A neutral Fe-on-Mn antisite in MnFeGa (space group I4mm) (27-atom cell, from the pure elements) was studied in r2SCAN (remark: doubtful: it includes the strain energy of another functional's geometry), where its ΔEf equals -0.12 eV.

A neutral iridium vacancy (VIr) in LaIrAl6 intermetallic (space group P4/mmm) (32-atom simulation cell, with respect to the elemental phases) was studied in HSE06 (remark: doubtful: it includes the strain energy of another functional's geometry), where its ΔEf equals 3.83 eV.

A neutral tin-on-nickel antisite (SnNi) in NiSn2 intermetallic (space group Fm-3m) (24-atom cell, Sn-rich growth conditions) was studied in r2SCAN+SOC (remark: doubtful), where its ΔEf equals 2.65 eV.

A neutral oxygen interstitial defect (O_{i}) in V5B2Ge (space group I4/mcm) (32-atom simulation cell, with respect to the elemental phases) was studied in HSE06 (remark: doubtful: it includes the strain energy of another functional's geometry), where its ΔEf equals -2.49 eV.

A neutral tungsten-on-molybdenum antisite (WMo) (site 7 of 7) in ordered W0.25Mo1.75N (space group Pmm2) (24-atom simulation cell, with respect to the elemental phases) was studied in PBEsol, where its ΔEf equals 0.35 eV.

Within HSE06, a neutral oxygen vacancy (VO) (site 3 of 6) in Cd3B2O6 (space group P-1) (44-atom simulation cell, with respect to the elemental phases) (remark: doubtful: it includes the strain energy of another functional's geometry) is found to have a ΔEf of 5.06 eV.

Within rVV10, a neutral gallium self-interstitial (Ga_{i}) in platinum gallium oxide (Pt3GaO8) (space group R-3m) (24-atom simulation cell, with respect to the elemental phases) is found to have a ΔEf of -2.28 eV.

A neutral Ca vacancy (next to 1 Ca, 3 La and 12 Zn) in Ca3LaZn8 (space group P3) (36-atom cell, from the pure elements) was studied in HSE06 (remark: doubtful: it includes the strain energy of another functional's geometry), where its ΔEf equals 0.88 eV.

Within PET-MAD-S 1.6 (machine-learned potential), a neutral yttrium-on-aluminum antisite (YAl) (site 2 of 2) in YSc2RhAl3Si2 (space group Amm2) (36-atom simulation cell, with respect to the elemental phases) is found to have a ΔEf of 1.83 eV.

A neutral tellurium vacancy (VTe) (site 3 of 5) in Mg3Cd3STe5 (space group P3m1) (48-atom simulation cell, with respect to the elemental phases) was studied in HSE06 (remark: doubtful: it includes the strain energy of another functional's geometry), where its ΔEf equals 3.64 eV.

Within MACE-MPA-0 (machine-learned potential), a neutral phosphorus-on-aluminum antisite (PAl) (site 2 of 6) in Al3NP2 (space group P3m1) (36-atom simulation cell, with respect to the elemental phases) is found to have a ΔEf of 1.90 eV.

Within r2SCAN, a neutral silicon vacancy (VSi) (next to 2 Hf, 2 Si and 5 Ti) in ordered Hf0.25Ti0.75Si (space group Pmc21) (32-atom simulation cell, with respect to the elemental phases) is found to have a ΔEf of 2.80 eV.

A neutral palladium vacancy (VPd) (4-fold site) in lanthanum palladium silver phosphide (La2Pd3AgP4) (space group P-4m2) (40-atom simulation cell, with respect to the elemental phases) was studied in HSE06 (remark: doubtful: it includes the strain energy of another functional's geometry), where its ΔEf equals 1.64 eV.

Within rev-vdW-DF2, a neutral Mo vacancy in TaMo2CN2 (space group P-6m2) (24-atom cell, from the pure elements) (remark: doubtful: it includes the strain energy of another functional's geometry) is found to have a ΔEf of 3.59 eV.

Within r2SCAN+SOC, a neutral platinum-on-niobium antisite (PtNb) (next to 10 Nb and 4 Pt) in Nb4Pt intermetallic (space group Fmmm) (35-atom cell, Nb-rich growth conditions) (remark: doubtful: it includes the strain energy of another functional's geometry) is found to have a ΔEf of 0.49 eV.

Within PBEsol, a neutral titanium-on-niobium antisite (TiNb) in hafnium niobium titanium carbide (HfNbTi3C5) (space group R3m) (40-atom simulation cell, with respect to the elemental phases) is found to have a ΔEf of -0.55 eV.

A neutral lead vacancy (VPb) in lead tin selenide (PbSn3Se4) (space group Cmmm) (32-atom simulation cell, with respect to the elemental phases) was studied in OFR2 (remark: doubtful: it includes the strain energy of another functional's geometry), where its ΔEf equals 1.54 eV.

Within PBEsol, a neutral arsenic-on-gallium antisite (AsGa) (site 4 of 6) in Ga3P2As (space group P3m1) (48-atom simulation cell, with respect to the elemental phases) is found to have a ΔEf of 2.12 eV.

A neutral Na vacancy (6-fold site) in CsNa2Bi (space group P-3m1) (32-atom cell, from the pure elements) was studied in PBEsol+D3(BJ) (remark: doubtful: it includes the strain energy of another functional's geometry), where its ΔEf equals 1.62 eV.

A neutral tantalum vacancy (VTa) (8-fold site) in Ta3W4 intermetallic (space group I4/mmm) (35-atom cell, Ta-rich growth conditions) was studied in PET-OMAD-S (machine-learned potential), where its ΔEf equals 4.39 eV.

A neutral Se-on-Sn antisite (site 3 of 3) in TaSn3S7Se (space group P3m1) (36-atom cell, from the pure elements) was studied in r2SCAN+D3(BJ)-ATM, where its ΔEf equals 2.56 eV.

A neutral Ni vacancy (site 2 of 2) in FeRhNi6 (space group P-6m2) (24-atom cell, from the pure elements) was studied in PET-OMat-S (machine-learned potential), where its ΔEf equals 1.49 eV.

Within r2SCAN, a neutral Pt vacancy in LiPtIn2 (space group Fm-3m) (32-atom cell, from the pure elements) (remark: doubtful) is found to have a ΔEf of 2.41 eV.

A neutral lanthanum vacancy (VLa) in MgLaNi4 intermetallic (space group F-43m) (24-atom simulation cell, with respect to the elemental phases) was studied in PET-OMat-S (machine-learned potential), where its ΔEf equals 2.56 eV.